DFT results

| Compound | Space group | System | Theory | Remark | Result |
|---|---|---|---|---|---|
| chalcopyrite CdSnAs₂ | I4̄2d | - | r²SCAN | - | bulk modulus 55 GPa |
| TaV₃Ga₂C₂ | P3m1 | - | r²SCAN | - | volume 12.4 Å³ per atom |
| Hg2CdTe3 | Cc | - | HSE | k-mesh untested | lattice thermal conductivity along a at 300 K by the Boltzmann equation in HSE06 1.22 W/(m K); lattice thermal conductivity along b at 300 K by the Boltzmann equation in HSE06 1.04 W/(m K); lattice thermal conductivity along c at 300 K by the Boltzmann equation in HSE06 1.20 W/(m K); mean lattice thermal conductivity with one isotope of each element at 300 K by the Boltzmann equation in HSE06 1.16 W/(m K); lattice thermal conductivity in its best direction at 300 K by the Boltzmann equation in HSE06 1.22 W/(m K) |
| LaMoO₃ | Pnma | temperature: 300 | Boltzmann equation in r2SCAN+U | - | mean width of the phonons, as a share of their frequency, at 300 K by the Boltzmann equation in r2SCAN+U 2.19 %; share of the lattice thermal conductivity that is tunnelling between modes at 300 K by the Boltzmann equation in r2SCAN+U 7.14 % |